Computed values

A Ga atom (bonded to 5 O; to 4 O without the defect; 3.84 Å from the defect) at an O vacancy (charge +2; the missing O was bonded to 3 Ga; nearest metals Ga at 1.8 Å, Ga at 2.1 Å, Ga at 2.3 Å, In at 2.8 Å and Ga at 3.3 Å) in amorphous In-Ga-Zn oxide (In:Ga:Zn = 1:4:1) was studied in r²SCAN (remark: such values missed their lab check; a learned potential made the glass; includes a lasting rearrangement of the glass), where its ⁷¹Ga quadrupolar coupling constant C_Q equals 19.6 MHz and its quadrupolar asymmetry parameter ηQ equals 0.33.

Within PBEsol ΔSCF on r²SCAN+rVV10 geometries, a surface O atom (bonded to Si, and to Ta of the adsorbate; 0.3 Å below the adsorbate-free surface's top heavy atom) beside the adsorbed product of the step Ta-O-H* + HfCl4 → Ta-O-HfCl3* + HCl (earlier: TaCl5 binds at O-H and loses Cl as HCl, then H2O replaces the grafted group's Cl with OH, releasing HCl (four times)) on α-cristobalite SiO2(101) with 4.9 single silanols per nm² (coverage 0.61 per nm²) (remark: its lab check passed, but had no case like this; the product may have lower forms) is found to have an O 1s binding energy (referenced to the vacuum level of the adsorbate-free surface, calibrated to one measured line) of 537.28 eV and an oxygen 1s core-electron binding energy shift (ΔCEBE) from the same level in the substrate of -0.66 eV.

An O atom (bonded to 2 In and 2 Zn; 3.75 Å from the defect) at an O vacancy (charge +2; the missing O was bonded to 2 In and 1 Zn; nearest metals Zn at 2.0 Å, In at 2.4 Å, In at 2.5 Å, In at 3.4 Å and In at 3.5 Å) in amorphous mixed oxide of indium, gallium and zinc in the atomic proportions 5:1:3 was studied in LAK on r²SCAN geometries (remark: such values missed their lab check; a learned potential made the glass), where its C_Q(¹⁷O) equals -2.06 MHz.

Within r²SCAN, HfO2 (Pca2₁) doped with Si at 6.25% of the cation sublattice (Hf30Si2O64 SQS (one configuration), (001) film, in-plane strain -2% biaxial, single domain, long axis labelled 1, polarization axis labelled 3 with its sense taken from the fluorite parent) (remark: not checked against measurements) is found to have a piezoelectric modulus e33 of -0.93 C/m2, a piezoelectric modulus e31 of -2.12 C/m2, a piezoelectric modulus e32 of -1.90 C/m2, a piezoelectric modulus e15 of -0.36 C/m2 and a piezoelectric modulus e24 of 1.01 C/m2.

Within r²SCAN+rVV10, single Ag atom on freestanding 1H-WS2 monolayer with an S divacancy formed by removing the top and bottom S atoms of one column (remark: this method missed its lab check) is found to have an E_sheet + E_free atom − E_sheet+atom at the most stable site of 2.26 eV, a ΔETS for atom permeation, referenced to the gas-phase atom of 2.79 eV, an E_f at the lowest-energy site (μ_Ag = bulk Ag) of 0.91 eV, a saddle-point energy for Ag permeation through the sheet, relative to bulk Ag of 5.95 eV, an energy at the most stable site relative to an adatom on the pristine sheet of -1.55 eV and a ΔETS for passing through the sheet (ref. adatom on pristine sheet) of 3.50 eV.

One impact of a neutral 6.8 eV Xe atom on uncovered Pt(111) substrate (θi = 45° from the normal, impact parameters b1 = 1.61 Å and b2 = 1.20 Å (both top-layer Pt), Ts = 0 K, at F_max on the projectile) was studied in r²SCAN molecular dynamics (remark: one trajectory, not a mean), where its force felt by the impacting particle equals 6.4 eV/Å, its projectile distance to the closest platinum atom equals 2.31 Å, its instantaneous penetration depth of the projectile from the topmost host atom (negative above it) equals -2.08 Å and its E_kin,proj equals 4.95 eV.

An O atom (bonded to 1 In, 1 Ga and 2 Zn; 2.93 Å from the defect) at interstitial H (charge -1; as a hydroxyl; nearest metals Zn at 2.4 Å, In at 2.7 Å, Ga at 2.7 Å, Zn at 2.7 Å and In at 2.8 Å) in amorphous mixed oxide of indium, gallium and zinc in the atomic proportions 1:3:2 was studied in r²SCAN (remark: not checked against measurements; a learned potential made the glass; metals trap two of the electrons, and in HSE06 such forms are almost never as stable as charge +1; includes a lasting rearrangement of the glass; without the cell's charged background, about 0.2 eV higher per unit of positive charge; with the core hole its sign may differ), where its initial-state contribution to the O 1s binding energy shift from the average over O atoms in the defect-free film equals -0.23 eV and its change in the atom's initial-state O 1s binding energy on introducing the defect equals -0.50 eV.

wurtzite GaN with Lu on 8.33% of the cation sites ((0001) film at +3% biaxial strain, one quasi-random Ga44Lu4N48 cell, single domain) was studied in DFT-LDA (remark: the same calculation in r2SCAN+rVV10 missed its lab check), where its piezoelectric strain coefficient d33,f of a clamped thin film, normal to the film plane equals 5.51 pm/V.

Within r²SCAN, Sb_Se at the ISF on the (111) plane in zinc selenide (ZnSe) (space group F-43m) (charge state -1) (remark: not checked against measurements) is found to have a dopant segregation energy at the site closest to the fault plane, taken from the side of the polar fault with the lower dopant energy, negative values meaning segregation is favored of 0.013 eV and a dopant segregation energy at the most favorable site near the fault, taken from the side of the polar fault with the lower dopant energy, negative values meaning segregation is favored of 0.005 eV.

Within HSE06 on r²SCAN geometries, an O atom (bonded to 1 In, 1 Ga and 2 Zn; 3.08 Å from the defect) at interstitial H (charge -1; as H on metal; nearest metals Zn at 1.6 Å, In at 1.9 Å, Ga at 2.8 Å, In at 2.9 Å and In at 2.9 Å) in amorphous mixed oxide of indium, gallium and zinc in the atomic proportions 1:2:1 (remark: such values missed their lab check; a learned potential made the glass; usually not the lowest form at this charge) is found to have a C_Q(¹⁷O) of -2.92 MHz.

the reaction WH2(cyclo[CCHCHCHCH])(Cp)* → WH2(Cp)* + cyclo[CCHCHCHCH]* on W(110) was studied in optB88-vdW//rev-vdW-DF2 (remark: this method puts whole depositions too far uphill), where its energy of reaction with all species adsorbed separately equals 0.25 eV.

Within r²SCAN, an In atom (with a share of the trapped electrons; neighbours O at 2.08, 2.12, 2.27 and 2.29 Å; nearest metal In at 3.04 Å; 1.71 Å from the defect) at an O vacancy (charge 0; the missing O was bonded to 3 In; nearest metals In at 1.7 Å, In at 2.0 Å, In at 2.1 Å, In at 3.7 Å and In at 3.7 Å) in a-In-Ga-O (cation ratio In:Ga = 3:1) (remark: a learned potential made the glass; the structure isn't a minimum in HSE06; it may ionize in a larger cell) is found to have a change in atomic-sphere s occupancy Δns (same atom, with the defect minus without) of 0.09.

an isolated neutral Cr–As atom pair (lowest-energy electronic solution found, head-on encounter, energy as ECM) was studied in scalar-relativistic LDA (remark: not checked against measurements), where its internuclear separation at closest approach for E = 1 eV equals 1.670 Å, its internuclear separation at closest approach for E = 3 eV equals 1.602 Å, its internuclear separation at closest approach for E = 10 eV equals 1.455 Å, its internuclear separation at closest approach for E = 30 eV equals 1.256 Å, its internuclear separation at closest approach for E = 100 eV equals 1.003 Å and its internuclear separation at closest approach for E = 300 eV equals 0.772 Å.

A rhenium-for-hafnium substitution in monoclinic HfO2 (space group P2_1/c) (spin magnetic moments of 3 and 2 μB in charge states 0 and -1, respectively) was studied in HISS, where its mass-weighted lattice relaxation ΔQ between the 0 and -1 charge states equals 1.49 amu^½ Å and its largest atom displacement on changing charge state, 0/-1 equals 0.14 Å.

An O atom (bonded to 2 In and 1 Zn; to 3 In and 1 Zn without the defect; 3.07 Å from the defect) at an O vacancy holding two H (charge 0; as two H on metals; the missing O was bonded to 4 In; nearest metals In at 1.9 Å, In at 2.4 Å, In at 2.6 Å, In at 3.5 Å and In at 3.6 Å) in amorphous mixed oxide of indium, gallium and zinc in the atomic proportions 2:1:1 was studied in r²SCAN (remark: not checked against measurements; a learned potential made the glass; includes a lasting rearrangement of the glass; with the core hole its sign may differ), where its initial-state contribution to the O 1s binding energy shift from the average over O atoms in the defect-free film equals -0.27 eV and its change in the atom's initial-state O 1s binding energy on introducing the defect equals -0.10 eV.

Within ωB97X-D3(BJ), gaseous GeH3F⁺ (doublet, rearranged, cation of: fluorogermane) is found to have a net atomic charge of germanium in the Hirshfeld scheme of 0.64 e, a min. signed Hirshfeld charge on one H atom of 0.03 e, a max. Hirshfeld charge on one H atom of 0.32 e, a net atomic charge of fluorine in the Hirshfeld scheme of -0.02 e, a Hirshfeld atomic spin population of germanium of 0.78 and a lowest Hirshfeld spin population on a single H atom of 0.00.

interstitial H in amorphous InGaZnO4 (charge +1, as a hydroxyl whose O is bonded to Ga at 2.02 Å, Zn at 2.02 Å, Ga at 2.08 Å, with the next O 2.23 Å from H) was studied in r²SCAN (remark: a learned potential made the glass; this method's wavenumbers just missed their lab check), where its harmonic O-H stretching frequency equals 3677 1/cm, its R_O-H equals 0.970 Å and its net charge on H by Bader partitioning equals 0.61 e.

One F atom captured by the W monovacancy in tungsten nitride (WN) (space group Pm-3m) (F neighboring 3 W, matrix N moved off the regular sites, counting the energy to form the vacancy, HF as F source and H2 as by-product, removed W sent to its elemental reservoir) was studied in r²SCAN+rVV10 on rescaled r²SCAN geometries (remark: not checked against measurements), where its solution energy E_sol excluding zero-point energy equals 2.47 eV and its zero-point-corrected dissolution energy (zero-point term from r²SCAN) equals 2.42 eV.

gas-phase W(CO)2(NO) fragmentation yielding W(CO)2 and NO was studied in ωB97M-V//ωB97X-D3(BJ) (remark: not checked against measurements; unsure, as CCSD(T) disagrees), where its dissociation energy at 0 K equals 2.95 eV.

a tetragonal MoSi2(112) slab with one atom of its terminating Si plane replaced by Pd was studied in rev-vdW-DF2 (remark: metastable, as the impurity lies lower away from the site), where its h_Pd above the clean-surface top atomic plane equals 0.33 Å, its Pd offset from the lattice site equals 0.38 Å, its Pd–Si NN distance equals 2.50 Å, its Pd–Mo NN distance equals 2.73 Å, its atoms-in-molecules (AIM) charge of palladium equals -0.39 e and its maximum host-atom displacement equals 0.20 Å.

Within scalar-relativistic r²SCAN, an isolated neutral Cr–Tc atom pair (lowest state found, E_int/Vnn, with Vnn the nuclear repulsion energy) (remark: not checked against measurements; r2SCAN's free Tc atom has a configuration that isn't the lowest in CCSD(T)) is found to have an interatomic screening function at 0.9 Å separation of 0.00998, an interatomic screening function at 1 Å separation of 0.00639, an interatomic screening function at 1.1 Å separation of 0.00404, an interatomic screening function at 1.2 Å separation of 0.00245, an interatomic screening function at 1.3 Å separation of 0.00138 and an interatomic screening function at 1.4 Å separation of 0.000677.

Within PBEsol (partly with r²SCAN force constants) + T-matrix and Boltzmann transport, a beryllium-for-aluminum substitution in zinc-blende AlAs (space group F-43m) (defect charge -1, concentration 1e20 cm⁻³, carrier-phonon scattering not included) (remark: the same calculation in r2SCAN missed its lab check on dopants that give free carriers; the defect's scattering is probably a little low) is found to have a lattice thermal conductivity at room temperature with defect scattering from force-constant changes only of 63.2 W m-1 K-1.

Within r²SCAN ΔSCF on r²SCAN+rVV10 geometries, a surface Ti atom (bonded to 8 Si, and to I of the adsorbate; 0.1 Å above the adsorbate-free surface's top heavy atom; one of 2 alike) beside reacted SiH2I2 (split into SiH2 (on Si and Ti) and 2 × I (on Ti)) on bare TiSi2 (001) substrate (C54 phase) (θ = 0.64 nm⁻²) (remark: its lab check passed, but had no case like this; the thin slab distorts; the surface is metastable, as it has a lower form; its calibration, in a metal, may not carry over; other products may be lower) is found to have a Ti 2p3/2 binding energy (referenced to the Fermi level, calibrated to one measured line) of 454.07 eV.

Within HSE06 on r²SCAN geometries, an O atom (bonded to 2 In and 1 Ga at 1.82 to 2.11 Å) in a-In-Ga-O (cation ratio In:Ga = 1:1) (melt-quench model no. 4, without defects) (remark: such values missed their lab check; a learned potential made the glass) is found to have a C_Q(¹⁷O) of 4.47 MHz.

A Ga atom (bonded to 4 O at 1.84 to 1.87 Å) in amorphous In-Ga oxide (In:Ga = 1:2) (defect-free, quenched sample 1) was studied in r²SCAN (remark: such values missed their lab check; a learned potential made the glass), where its ⁷¹Ga quadrupolar coupling constant C_Q equals -19.1 MHz and its quadrupolar asymmetry parameter ηQ equals 0.75.

The reaction SiCl2(g) → SiCl2* (addition to dangling bonds; the Si atom bridges the two sites) at the two atoms of one dimer (bare Si and bare Si) on otherwise H-saturated Si(001)(2×1) (cell cross-section 2.36 nm² parallel to the surface) was studied in transition-state theory on HSE06-D3(BJ)//r²SCAN+rVV10 with a CCSD(T) cluster correction (remark: r2SCAN+rVV10 missed its lab check on barriers; a lower path may exist), where its log10(k/s⁻¹) from the adsorbed state at 400 °C equals 4.9, its log10(k/s⁻¹) from the adsorbed state at 600 °C equals 6.6, its log10(k/s⁻¹) from the adsorbed state at 800 °C equals 7.7 and its log10(k/s⁻¹) from the adsorbed state at 1000 °C equals 8.4.

Within ωB97M-V/C-PCM//B3LYP-D4, the aqueous cleavage of the Ga-P bond of GaCl2(H2O)-PH2 (a cluster model of GaP) by HF (3 further explicit waters, etchant at 1 mol/L, a path on which the metal first binds the new group) (remark: this method missed its lab check; in ωB97M-V/SMD it lies below a neighboring minimum, so is no barrier from that side; includes the metal's uptake of water; the metal may hold too few waters) is found to have a Gibbs energy ΔG of the Ga–P bond-breaking transition state TS3 at 25 °C referenced to infinitely separated reactants of -17.7 kJ mol⁻¹.

An O atom (bonded to 1 In, 1 Ga and 1 Zn; 3.91 Å from the defect) at interstitial H (charge -1; as a hydroxyl; nearest metals In at 2.5 Å, Zn at 2.7 Å, In at 2.7 Å, In at 2.8 Å and In at 3.1 Å) in amorphous In-Ga-Zn oxide (In:Ga:Zn = 3:1:1) was studied in r²SCAN (remark: such values missed their lab check; a learned potential made the glass; it may ionize in a larger cell; metals trap two of the electrons, and in HSE06 such forms are almost never as stable as charge +1; includes a lasting rearrangement of the glass), where its C_Q(¹⁷O) equals 4.29 MHz and its quadrupolar asymmetry parameter ηQ equals 0.39.

a trivalent silicon defect bonded to three Si atoms near the interface of Al-doped HfO2/SiO2 on Si(001) (top interface SiO2/Si(001), no. 1, 0.7 Å on the Si side) was studied in TASK (remark: one site in one model; the same calculation in HSE06 failed its lab check), where its U_eff (q = 0) equals 0.98 eV.

Within HISS, Si DB with N_2O backbonding near the Si2N2O/Si(001) interface (3.4 Å into the amorphous Si2N2O from interface 2, total charge 0, reaction: Si-H + HF → Si-F + H2) (remark: one path at one site in one model; not checked against measurements) is found to have an energy of the transition state relative to the final state of 2.45 eV.

Within scalar-relativistic r²SCAN, an isolated neutral Se–Ru atom pair (zero of energy at infinitely separated atoms, lowest electronic state obtained) (remark: not checked against measurements) is found to have an interaction energy at a separation of 1.3 Å of 39.65 eV, an interaction energy at a separation of 1.4 Å of 23.35 eV, an interaction energy at a separation of 1.5 Å of 13.05 eV, an interaction energy at a separation of 1.6 Å of 6.558 eV, an interaction energy at a separation of 1.8 Å of -0.503 eV and an interaction energy at a separation of 2 Å of -3.226 eV.

Within r²SCAN+rVV10, one H2 molecule in amorphous sp²-bonded BN (at one cell's lowest site, centred 2.88 Å from the nearest atom of the undisturbed glass, closest contact H to N 2.68 Å, at rest) (remark: the glass is a bond-switching model; for the intact gas, which may also react with the glass) is found to have a highest harmonic eigenfrequency of the guest with the glass immobilised of 4310 1/cm, a rigid-host harmonic frequency ω of guest mode 2 (in descending order of frequency) of 400 1/cm, an ω_harm of the guest (3rd highest mode, fixed host) of 360 1/cm, a 4th highest guest harmonic frequency in the frozen-host approximation of 320 1/cm, a 5th highest guest harmonic frequency in the frozen-host approximation of 270 1/cm and a 6th highest guest harmonic frequency in the frozen-host approximation of 170 1/cm.